First-principles data

We ran LAK + Boltzmann transport with a constant mean free path on Ag₄Sc (I4/m, no. 87) (after r2SCAN structural relaxation) (remark: the same calculation in r2SCAN missed its lab check) and found that its effective carrier density derived from the magnitude of the averaged Hall coefficient at 295 K is 2.20 ×10²² cm⁻³ and its μH(295 K) per nm of mean free path is 1.74 cm² V⁻¹ s⁻¹.
When B1 LaTe (after r2SCAN structural relaxation) is calculated with LAK + Boltzmann transport with a constant mean free path (remark: the same calculation in r2SCAN missed its lab check; without dispersion, so weakly bound layers or chains may lie too far apart), the effective carrier density derived from the magnitude of the averaged Hall coefficient at 295 K is 1.86 ×10²² cm⁻³ and the μH(295 K) per nm of mean free path is 2.40 cm² V⁻¹ s⁻¹.
When half-Heusler MgPdSb (after r2SCAN structural relaxation) is calculated with r2SCAN + Boltzmann transport with a constant mean free path (remark: this method missed its lab check), the effective carrier density derived from the magnitude of the averaged Hall coefficient at 295 K is 2.63 ×10²² cm⁻³ and the μH(295 K) per nm of mean free path is 2.08 cm² V⁻¹ s⁻¹.
We ran PBEsol + Boltzmann transport with a constant mean free path on AsNiRh (P4/nmm, no. 129) (after r2SCAN structural relaxation) (remark: the same calculation in r2SCAN missed its lab check) and found that its effective carrier density derived from the magnitude of the averaged Hall coefficient at 295 K is 2.70 ×10²² cm⁻³ and its μH(295 K) per nm of mean free path is 0.796 cm² V⁻¹ s⁻¹.
We ran HSE06 + Boltzmann transport with a constant mean free path on LaAl (Cmcm) (r2SCAN structure, axes c < b < a) (remark: the same calculation in r2SCAN missed its lab check; so anisotropic that a polycrystal's value can lie far from the mean) and found that its effective carrier density derived from the magnitude of the averaged Hall coefficient at 295 K is 1.12 ×10²² cm⁻³ and its μH(295 K) per nm of mean free path is 1.38 cm² V⁻¹ s⁻¹.
We ran LAK + Boltzmann transport with a constant mean free path on t-Bi₂Pt (after r2SCAN structural relaxation) (remark: the same calculation in r2SCAN missed its lab check; without dispersion, so weakly bound layers or chains may lie too far apart) and found that its effective carrier density derived from the magnitude of the averaged Hall coefficient at 295 K is 0.850 ×10²² cm⁻³ and its μH(295 K) per nm of mean free path is 2.54 cm² V⁻¹ s⁻¹.
We ran HSE06 + Boltzmann transport with a constant mean free path on α-ThSi2-type LaGe2 (I41/amd) (r2SCAN structure) (remark: the same calculation in r2SCAN missed its lab check) and found that its effective carrier density derived from the magnitude of the averaged Hall coefficient at 295 K is 1.01 ×10²² cm⁻³ and its μH(295 K) per nm of mean free path is 3.31 cm² V⁻¹ s⁻¹.
When Nb4V2Si5 (Ibam) (r2SCAN structure, axes c < a < b) is calculated with PBEsol + Boltzmann transport with a constant mean free path (remark: the same calculation in r2SCAN missed its lab check), the effective carrier density derived from the magnitude of the averaged Hall coefficient at 295 K is 2.72 ×10²² cm⁻³ and the μH(295 K) per nm of mean free path is 1.15 cm² V⁻¹ s⁻¹.